Computed values

Ir substituting for Fe (next to 2 Fe and 6 Si) in Fe2Si in P-3m1 (1 in 24) was studied in DFT (PBEsol), where its lattice constant a equals 3.899 Å, its lattice constant c equals 4.813 Å, its mean distance from the doped site to its 8 nearest neighbours equals 2.491 Å and its change in volume per atom equals 1.595 %.